DFT results

Q: What does TASK give for Ga_Hf point defect close to the interface of amorphous HfO$_2$ on amorphous InGaZn$_4$O$_7$ (site in the amorphous HfO$_2$ film, 6.1 Å off interface 1, CN = 7 (O)) (remark: one site in one model; a metastable level in HSE06; the same calculation in HSE06 missed its lab check)?
A: The E(0/-1) − E$_V$, with E$_V$ of amorphous InGaZn$_4$O$_7$ is 0.31 eV.

Q: What does TASK give for O vacancy decorated with 2 H atoms near the amorphous Al$_2$O$_3$/amorphous InGaZn$_4$O$_7$ interface (0.4 Å from interface 2 on the amorphous Al$_2$O$_3$ side) (remark: one site in one model; the passivant doesn't stay bonded at the defect; a nearby site is lower; a lower state of another sort isn't counted; includes a wider rearrangement of the stack; an unsure charge correction; the same calculation in HSE06 missed its lab check)?
A: The E(+4/+2) − E$_V$, with E$_V$ of amorphous InGaZn$_4$O$_7$ is 1.19 eV.